Computed values

| crystal | space group | method | calculated smallest direct gap [eV] |
|---|---|---|---|
| Ag₁₅Cl₃P₄S₁₆ | I4̄3d | HSE06 | 2.564 |